(111) face of bare aluminum, ordered monolayer of the phosphonic acid C8H19O3P (R-PO(OH)2 → RPO3* + H2, R = octyl), 4.15 molecules/nm², 2 per cell | rev-vdW-DF2 (remark: this kind of calculation missed its lab check; such changes were mostly too negative; a thicker slab binds a little more weakly) | change in work function on coating -1.11 eV
H loss from cyclo[CCHCH2CH2CHCHCH2CH]* to the surface, giving cyclo[CCH2CH2CHCCHCH2CH]* + H*, on Pt(111) | RPBE//rev-vdW-DF2 (remark: not checked against measurements) | reaction energy (each species adsorbed separately) -0.09 eV
an extra In atom in amorphous Ru70Ta30, relaxed from the largest voids, mean over sites | DFT-r2SCAN (remark: a learned potential made the glass) | Bader charge of In (at rest) 0.23 e | Bader volume of In (at rest) 15.5 Å³ | magnetic moment of In (at rest) 0 μB | distance from In to its nearest atom (at rest) 2.61 Å
amorphous In-Ga-Zn-O (In:Ga:Zn = 5:1:6), In atom (bonded to 6 O; 3.80 Å from the defect) at an O vacancy holding one H (charge -1; as H on metal; the missing O was bonded to 3 In and 1 Zn; nearest metals Zn at 1.7 Å, In at 1.9 Å, In at 2.7 Å, Zn at 3.1 Å and In at 3.2 Å) | HSE06 on r2SCAN geometries (remark: such values missed their lab check, which had only other elements; a learned potential made the glass; metals trap two of the electrons, and in HSE06 such forms are almost never as stable as charge +1) | quadrupole coupling C_Q of ¹¹⁵In 219 MHz
Ga-Zn-O in the amorphous phase (Ga:Zn at. ratio 1:1), Zn atom (bonded to 4 O; 3.33 Å from the defect) at an O vacancy (charge 0; the missing O was bonded to 1 Ga and 2 Zn; nearest metals Ga at 1.5 Å, Zn at 1.8 Å, Zn at 2.1 Å, Ga at 2.8 Å and Ga at 3.3 Å) | LAK on r2SCAN geometries (remark: such values missed their lab check; a learned potential made the glass) | quadrupole coupling C_Q of ⁶⁷Zn 21.5 MHz
hexagonal La2O3, Sr_La–Y_La complex, charge 0, spin 1/2, about C1 symmetry, nucleus: La with 7 O at 2.32 to 2.79 Å, 4.77 Å from the atom with the most spin | DD-PBE0 on HSE06 geometries (remark: a lower, rearranged state exists; the isotropic part lacks core polarization) | isotropic ¹³⁹La hyperfine coupling a 8.86 MHz | axial ¹³⁹La hyperfine coupling b (A∥ = a + 2b) 4.87 MHz
amorphous In-Ga-Zn-O (In:Ga:Zn = 3:1:1), O atom (bonded to 3 In and 1 Zn at 1.97 to 2.34 Å), non-defective cell, melt-quench realization 6 | r2SCAN with semicore states (remark: such values missed their lab check; a learned potential made the glass) | quadrupole coupling C_Q of ¹⁷O -1.39 MHz
Nb2N in P-31m, dissolved Y, rich limits set by the pure elements or spontaneous vacancies, ignoring other compounds | PBEsol on r2SCAN geometries (remark: the same calculation in r2SCAN missed its lab check) | equilibrium activation energy of diffusion by Nb vacancies, from its most stable site (Nb-rich) 6.47 eV | equilibrium activation energy of diffusion by Nb vacancies, from its most stable site (N-rich) 4.86 eV
Ir(cod)Cp adsorbed on Ir(211) precovered with 7.7 O per nm², 1.82 nm² cell, cod: 1,5-cyclooctadiene | optB88-vdW//rev-vdW-DF2 (remark: the same calculation in rev-vdW-DF2 missed its lab check on clean surfaces) | formation energy (against Ir(cod)Cp(g)) -2.20 eV
amorphous ZrO2 on amorphous Al2O3, interstitial H (charge +1; 1.8 Å into the amorphous Al2O3 from the interface; nearest its centre are H at 0.0 Å, O at 1.0 Å and O at 1.6 Å) in a stack | PBEsol on HSE06 geometries (remark: atoms' shifts narrowly missed their lab check; one small model of the interface) | initial-state O 1s binding-energy shift caused by the defect (one atom 1.0 Å from the defect's centre) 1.00 eV | initial-state O 1s binding-energy shift caused by the defect (one atom 1.6 Å from the defect's centre) -0.08 eV | initial-state Al 2p binding-energy shift caused by the defect (one atom 2.4 Å from the defect's centre) 0.17 eV | initial-state Al 2p binding-energy shift caused by the defect (one atom 2.5 Å from the defect's centre) 0.03 eV | initial-state O 1s binding-energy shift caused by the defect (one atom 2.7 Å from the defect's centre) 0.16 eV | initial-state Al 2p binding-energy shift caused by the defect (one atom 2.7 Å from the defect's centre) 0.05 eV
(110) face of GaP with no preadsorbed species, etch step *PH2 + *PH → *P + PH3(g) (PH3 forming from PH2 and a neighbouring PH; once the site has reacted with 3 HF), 1.25 nm² slab model | r2SCAN+rVV10 (remark: not checked against measurements; the initial surface may have a lower form; the product's form varies between like surfaces) | reverse barrier (from the adsorbed products) 0.36 eV
AlNi in Pm-3m, atomic F adsorbate on the (110)-oriented surface, (5 4 -1) vicinal without reconstruction, 10.5 Å wide terraces separated by steps running along [1-11], F–F spacing 9.9 Å parallel to the steps | RPBE on rescaled PBEsol geometries (remark: the same calculation in r2SCAN+rVV10 missed its lab check) | binding energy to the step (from its best terrace site to its best step site, positive if it gathers at steps) 0.56 eV | change in the step energy per length (on moving the F from the terrace to the step) -56 meV/Å | log10 of the ratio of its best step site's occupancy to its best terrace site's (dilute Boltzmann estimate at 25 °C) 9.5 | log10 of the ratio of its best step site's occupancy to its best terrace site's (dilute Boltzmann estimate at 200 °C) 6.0 | log10 of the ratio of its best step site's occupancy to its best terrace site's (dilute Boltzmann estimate at 400 °C) 4.2
isolated Hf atom on free-standing monolayer h-BN with a 55-77 Stone-Wales defect, at the site where it settles coming from above, 72 atoms per repeat unit of the sheet | HSE06+rVV10 on r2SCAN+rVV10 geometries (remark: the atom heals the defect) | highest filled level relative to the vacuum (on the atom's side) -4.08 eV | lowest empty level relative to the vacuum (on the atom's side) -2.66 eV
Ta(CH3)3Cl2* → Ta(CH3)2Cl2* + CH3* step on Si-terminated TaSi2(10-12) already holding 6.5 CH3* per nm², lateral cell area: 1.53 nm² | harmonic transition-state theory on RPBE//rev-vdW-DF2 (remark: the surface itself rearranges; the layer rearranges into a higher form than its reference, and a lower one may exist; may be too fast, as any rise to the separated fragments isn't counted) | log10 of the reaction probability per collision from the gas (300 °C, if the layer doesn't block it) -45.2
amorphous In-Ga-Zn-O (In:Ga:Zn = 2:1:3), O atom (bonded to 2 In and 2 Zn; 3.09 Å from the defect) at interstitial H (charge -1; as H on metal; nearest metals Zn at 1.5 Å, Zn at 1.8 Å, Zn at 1.9 Å, Zn at 2.9 Å and Zn at 3.4 Å) | HSE06 on r2SCAN geometries (remark: such values missed their lab check; a learned potential made the glass; usually not the lowest form at this charge; includes a lasting rearrangement of the glass) | quadrupole coupling C_Q of ¹⁷O -1.41 MHz
Ga-Zn-O in the amorphous phase (Ga:Zn at. ratio 2:1), O atom (bonded to 2 Ga and 1 Zn; 3.78 Å from the defect) at interstitial H (charge -1; as a hydroxyl; nearest metals Ga at 2.5 Å, Zn at 2.5 Å, Zn at 2.5 Å, Zn at 2.6 Å and Ga at 2.7 Å) | LAK on r2SCAN geometries (remark: such values missed their lab check; a learned potential made the glass; metals trap two of the electrons; includes a lasting rearrangement of the glass) | quadrupole coupling C_Q of ¹⁷O 4.78 MHz
the reaction 5 AlH3(N(CH3)3)(g) + Ni(CH2CHCH2)2(g) → NiAl3(s) + 2 AlH2(CH2CHCH2)(g) + 5 N(CH3)3(g) + 11/2 H2(g) | ωB97M-V with measured sublimation enthalpies and rev-vdW-DF2's formation energy of the solid (remark: this method missed its lab check) | reaction enthalpy at 298 K -0.77 eV
SiO2 on biaxially strained Si0.5Ge0.5(001) (in-plane lattice constant of Si), Si dangling bond (backed by two Si and one Ge, a centre of the Pb family) with added H near the interface, 0.9 angstroms inside the Si0.5Ge0.5 from interface 1 | DFT-r2SCAN (remark: one site in one model; a lower structure may be missing; the same calculation in HSE06 missed its lab check) | binding energy (positive if bound) relative to interstitial H 8.4 Å into the Si0.5Ge0.5 (Fermi level at the VBM of Si0.5Ge0.5) 2.58 eV | binding energy (positive if bound) relative to interstitial H 8.4 Å into the Si0.5Ge0.5 (Fermi level at mid-gap of Si0.5Ge0.5) 2.34 eV | binding energy (positive if bound) relative to interstitial H 8.4 Å into the Si0.5Ge0.5 (Fermi level at the CBM of Si0.5Ge0.5) 1.92 eV
SiF3CH3 adsorbed on the Si/Ti termination of Ti5Si3(0001) | rev-vdW-DF2 (remark: this method missed its lab check on binding energies; the program warned about an electronic state) | harmonic free energy of adsorption at 10 Pa (200 °C) -0.11 eV | harmonic free energy of adsorption at 10 Pa (300 °C) 0.15 eV | harmonic free energy of adsorption at 10 Pa (400 °C) 0.40 eV
H interstitial near the amorphous La2O3/amorphous HfO2 interface, interface 2, depth 5.3 Å into a-La2O3, CN(La) = 1 and CN(O) = 1 for charge +1, CN(La) = 3 for charge -1 | TASK (remark: one site in one model; includes a wider rearrangement of the stack; the H stays a proton, with its electrons on the stack's own atoms; the same calculation in HSE06 missed its lab check) | effective correlation energy U (charge 0) -3.37 eV
Al2SbAs in P-4m2, point defect W_i, chemically ordered alloy | DD-RSH-CAM (remark: a lower state may be missing; this method missed its lab check on levels) | emission width at 300 K (hole capture at charge 0) 0.20 eV
(111) face of bare gold, ordered monolayer of the carboxylic acid C7HF5O2 (R-COOH → RCOO* + ½ H2, R = pentafluorophenyl), 3.43 molecules/nm², 2 per cell | optB88-vdW on rev-vdW-DF2 geometries (remark: this kind of calculation missed its lab check; such changes were mostly too negative; noisy by about 0.05 eV; without the herringbone reconstruction) | change in work function on coating 0.89 eV
fully strained Al0.25Ga0.75N epilayer on GaN(0001), N atom (bonded to 4 Ga at 1.94 to 1.98 Å; 5.1 Å from the defect's centre; 1.6 Å into the GaN from the interface at the Ga face (0001) of GaN) at an N vacancy (charge +1; 3.5 Å into the Al0.25Ga0.75N from the interface at the Ga face (0001) of GaN) in a stack | HSE06 ΔSCF (remark: atoms' shifts narrowly missed their lab check; one small model of the interface; the alloy is an ordered stand-in) | core-level N 1s binding-energy shift (relative to the mean line inside the GaN without the defect) 0.38 eV
surface step Rh(acac)3* → Rh(CH3C(O)CHC(CH2)O)(acac)2* + H* on a slab of Rh(211) carrying 5.6 preadsorbed CO per nm², 1.78 nm² cell, acac: acetylacetonate | r2SCAN+rVV10//rev-vdW-DF2 (remark: the same calculation in rev-vdW-DF2 missed its lab check on clean surfaces' barriers; the slab's lower magnetic state isn't used) | activation barrier from the adsorbed reactant 0.46 eV | energy of the transition state less that on the clean surface, both relative to the gas 0.44 eV
layered hexagonal (held flat) AlN with Zn on 16.7% of the cation sites and Hf on 16.7% of the cation sites, clamped to the wurtzite phase's (0001) plane at +1% biaxial strain, one quasi-random Al32Zn8Hf8N48 cell | r2SCAN+rVV10 | effective coordination number of Al 3.6 | mean bond length of Al 1.862 Å | effective coordination number of Zn 3.5 | mean bond length of Zn 1.968 Å | effective coordination number of Hf 4.3 | mean bond length of Hf 2.040 Å
phosphosilicate glass with one P to eight Si (modelled as Si32P4O74), reaction P=O + H2 → P(H)-OH of one molecule with one P=O bond, at one 1.45 Å bond picked for a low transition state, with the attacked P bonded to 4 O, and the double bond's O to 1 P, in the product | r2SCAN+rVV10 (remark: the glass is a bond-switching model) | Bader charge of the attacked P 3.54 e | Bader charge of the double bond's O -1.42 e | Bader charge of the molecule's attacking H -0.47 e | Bader charge of the transferred H 0.68 e
zinc-blende SiGe in F-43m, point defect Au_Si, an ordered alloy, charge 0, spin 1/2, about Cs symmetry, nucleus: Ge with 3 Si at 2.38 to 2.41 Å and 1 Au at 2.51 Å, with the most spin, mean of 2 alike | PBEsol on HSE06 geometries (remark: not the lowest state that a search found; the ground state is unsure; sensitive to the k-mesh; rough, as it's sensitive to the k-mesh; the isotropic part lacks core polarization) | isotropic ⁷³Ge hyperfine coupling a -24.7 MHz | axial ⁷³Ge hyperfine coupling b (A∥ = a + 2b) -6.97 MHz
gaseous TaCpCl4, name: tetrachloro(cyclopentadienyl)tantalum | G0W0@ωB97X-D3(BJ)//ωB97X-D3(BJ) (remark: not checked against measurements) | binding energy of occupied level 7 (counted from the highest, with levels of like energy grouped) 13.0 eV | binding energy of occupied level 8 (counted from the highest, with levels of like energy grouped) 13.3 eV | binding energy of occupied level 9 (counted from the highest, with levels of like energy grouped) 14.7 eV | binding energy of occupied level 10 (counted from the highest, with levels of like energy grouped) 15.4 eV | binding energy of occupied level 11 (counted from the highest, with levels of like energy grouped) 15.4 eV | binding energy of occupied level 12 (counted from the highest, with levels of like energy grouped) 19.1 eV
clean (110) surface of molybdenum, C atom (bonded to H and 2 C, and to 3 Mo of the surface; one of 2 alike) of intact adsorbed NiCp2, coverage 0.89 × 10¹⁴ cm⁻² | PBEsol ΔSCF on r2SCAN+rVV10 geometries (remark: its lab check passed, but had no case like this; partly dissociated, with a bond stretched by over 18%; at best metastable, as a reacted form is lower) | core-level C 1s binding energy (from the Fermi level, calibrated to one measured line) 284.61 eV
interstitial H in amorphous In-Al oxide (In:Al = 2:1), mean over sites | DD-PBE0 (remark: a learned potential made the glass; leaves out levels buried in the valence band, so may be too shallow) | filled Kohn-Sham level of H relative to the conduction band minimum (charge -1) -3.08 eV
Al3Ni2 in P-3m1, W_i–V_Ni complex, in a hole beside the vacant site | LAK + defect scattering theory (remark: not checked against measurements) | residual resistivity in the dilute limit (averaged over directions) 54.1 μΩ cm per at.%
single-layer WSe2, one impact of a neutral 5 eV H atom, normal impact, line of incidence missing the top Se by 0.51 Å and the W 1.7 Å below the top by 1.48 Å, substrate at 0 K, z measured downward from the highest host atom, z < 0 above | r2SCAN molecular dynamics (remark: one trajectory, not a mean) | kinetic energy of the projectile (at 0.3 fs) 5.04 eV | kinetic energy of the projectile (at 2.3 fs) 5.07 eV | kinetic energy of the projectile (at 4.3 fs) 5.06 eV | kinetic energy of the projectile (at 6.4 fs) 4.39 eV | kinetic energy of the projectile (at 7.8 fs) 1.39 eV | kinetic energy of the projectile (at 9.3 fs) 3.95 eV